{"formula": "decomposition of surface-bound COH to surface-bound CO and hydrogen adatom on Rh(100)", "xc": "harmonic transition-state theory on RPBE//rev-vdW-DF2", "log10(k1/s⁻¹), forward step, T = 200 °C": 3.2, "log10(k1/s⁻¹), forward step, T = 300 °C": 4.8, "log10(k1/s⁻¹), forward step, T = 400 °C": 6.0, "lg(k_rev/s⁻¹) at 300 °C, site-normalised, unit coverages": -2.5}
{"formula": "the product complex of the gas-phase abstraction Ru(CH3)Cp(CO)2 + O → Ru(CH2)Cp(CO)2 + OH", "case": "triplet", "xc": "PBE0-D3(BJ)//ωB97X-D3(BJ)", "remark": "not checked against measurements", "enthalpy minus the summed enthalpies of the isolated reactants, all at 298 K [kJ mol⁻¹]": -51.1}
{"formula": "surface step SiCl₃OC(CH₃)(CHC(CH₃)(O))* → acac* + SiCl₃* on the Sc/Si-terminated ScSi(010) surface (axes c < a < b)", "case": "acac: acetylacetonate", "xc": "harmonic transition-state theory on RPBE//rev-vdW-DF2", "remark": "a lower, chelated state may have been missed; the path may rise further; it probably has a faster way to split; only an estimate, as no saddle converged", "log10(k1/s⁻¹), forward step, T = 200 °C": 11.0, "log10(k1/s⁻¹), forward step, T = 300 °C": 11.2, "log10(k1/s⁻¹), forward step, T = 400 °C": 11.4}
{"formula": "zirconium trialuminide", "sg": "I4/mmm", "case": "isolated 5.38 nm thick (001) slab, D0_23, 37 layers, both faces aluminum-terminated, cutting plane 2.14 Å above the next aluminum/zirconium layer", "xc": "DFT-r2SCAN", "remark": "this method missed its lab check on elements' work functions", "work function [eV]": 4.20}
{"formula": "Cl diffusion along the coincidence interface of Cu(111) with Al-terminated wurtzite AlN(0001)", "case": "coincidence-site match of 13:9 surface cells, θ = 13.9°, AlN strain -2.2%, -2.2%", "xc": "DFT-PBEsol", "remark": "the same calculation in r2SCAN missed its lab check; an idealized interface", "migration activation energy Em of interstitial(cy) Cl parallel to [-101] [eV]": 0.64, "migration activation energy Em of interstitial(cy) Cl parallel to [1-21] [eV]": 0.64}
{"formula": "gallium monophosphide", "case": "complex of a nitrogen substitutional on phosphorus and a sulfur substitutional on phosphorus, charge +1, Cs symmetry, local vibrational mode: the 2nd highest of 3", "xc": "HSE06 at r²SCAN's lattice", "harmonic mode frequency ω (64-site supercell, Brillouin zone sampled at one point) [1/cm]": 484}
{"formula": "aluminium nitride", "case": "chromium interstitial defect, orientation-averaged, defect charge +3, spin moment 3 μB, neglecting scattering by free electrons and holes", "xc": "r²SCAN + T-matrix and Boltzmann transport", "remark": "this method missed its lab check on dopants that give free carriers; the defect's scattering is probably a little low; leaves out scattering by the defect's spin or reorientation", "defect concentration for a 10% reduction in lattice thermal conductivity at 300 K [cm^-3]": 4.6e+18, "defect concentration for a 50% reduction in lattice thermal conductivity at 300 K [cm^-3]": 6.2e+19}
{"formula": "Pt(111)/wz-AlN(0001)/Pt(111) heterostructure under short-circuit conditions", "case": "8 cation planes thick, fcc Pt strained to fit the film, abrupt single-domain model, with 1/3 H added for each outermost cation at its top interface, polarized toward the top interface", "xc": "PBEsol on r²SCAN+rVV10 geometries", "remark": "not checked against measurements; an electrode reconstructed; an electrode reconstructed in the reference capacitor", "Δ(E_CBM − EF) at the top interface relative to the stoichiometric termination [eV]": -0.09}
{"formula": "Ga on Al's site near the interface of Al2O3 on GaN(0001)", "case": "4.8 Å into the amorphous Al2O3 from interface 1, the Ga face, (0001), of GaN against Al2O3, at a site bonded to 4 O", "xc": "DFT-r2SCAN", "remark": "one site in one model; shallow levels aren't counted", "stable charge state across the GaN band gap [e]": 0.00}
{"formula": "MgCl₂ (10-14) surface", "case": "ligand transfer Cl* + Si(CH3)3(NMe2) → NMe2* + SiCl(CH3)3, which hands NMe2 to a top Mg atom (originally bonded to 5 Cl), simulation cell with a 1.56 nm² cross-section parallel to the surface", "xc": "r²SCAN+rVV10", "zero-point vibrational energy correction to the barrier from the adsorbed state [eV]": -0.02, "ΔZPE‡ (separated reactants → TS) [eV]": -0.02, "ΔZPE_ads (before reaction) [eV]": 0, "zero-point contribution to the reaction energy with reactants and products both at infinite separation [eV]": -0.01}
{"formula": "hydroxylated α-cristobalite SiO₂(101) (single silanols, 4.9 OH/nm²)", "case": "band of the symmetric N-C stretch of CH3 bonded to N (2 modes per cell) at the reacting site after the step O-Mo(NMe2)3* → O-MoH(NMe2)2* + MeN=CH2 (earlier: Mo(NMe2)4 binds at O-H and loses NMe2 as HNMe2), cell covering 1.6 square nanometres", "xc": "DFT-PBEsol", "remark": "not checked against measurements; the product may have lower forms; rough, from few k-points", "infrared intensity per cell, sum of the two in-plane polarizations [km/mol]": 74}
{"formula": "Ru(CO)₅ adsorbed on the Ru(0001) surface", "xc": "rev-vdW-DF2", "remark": "a ligand is bound by another atom than usual; some starts fell apart, so it may be short-lived", "shortest bond between an Ru atom of the adsorbate and an Ru atom of the surface [angstrom]": 2.70, "shortest interfacial C–Ru bond, adsorbate C to surface Ru [angstrom]": 1.86, "shortest interfacial O–Ru bond, adsorbate O to surface Ru [angstrom]": 2.21, "d_Ru–O of the adsorbed species [angstrom]": 2.35, "max. C-O bond length (adsorbate) [angstrom]": 1.24, "max. Ru-C bond length (adsorbate) [angstrom]": 2.01}
{"formula": "amorphous In-Ga-Zn oxide (In:Ga:Zn = 1:4:1)", "case": "Ga atom (bonded to 4 O at 1.82 to 1.86 Å) (the 2nd highest in coupling of 3 such), defect-free, quenched sample 3", "xc": "r²SCAN with semicore states", "remark": "such values missed their lab check; a learned potential made the glass", "⁷¹Ga C_Q [MHz]": 17.6}
{"formula": "gas-phase dissociation Co(CO)(NO)(NCMe)⁻ (rearranged) → Co(NO)(NCMe)⁻ + CO", "case": "NCMe: acetonitrile", "xc": "ωB97M-V//ωB97X-D3(BJ)", "remark": "not checked against measurements; the double hybrid and the other functionals disagree; the ion may have a lower form; spin-contaminated", "0 K dissociation energy [eV]": 1.16}
{"formula": "gaseous SiF3(iPr-amd)⁻", "case": "doublet, anion of: (N,N'-diisopropylacetamidinato)trifluorosilane", "xc": "ωB97X-D3(BJ)", "remark": "the ion is at best metastable", "Hirshfeld spin population on the N,N'-diisopropylacetamidinato ligand": 0.94}
{"formula": "homogeneous gas-phase protolytic reaction between Ga(CH₃)(OH)₂ and H₂O producing Ga(OH)₃ and CH₄", "xc": "r²SCAN-D4//ωB97X-D3(BJ)", "remark": "the same calculation in ωB97M-V missed its lab check on activation energies", "enthalpy of activation at 298 K (singlet pathway, from separated reactants) [kJ mol⁻¹]": 51.1}